Calculated properties

Calculations on GeN₈Si₂Sn₃ in C2, no. 5 with DFT-PBE yield a shortest bond length from Ge to its first coordination sphere of 1.909 Å and a longest Ge bond length in the first coordination shell of 1.911 Å.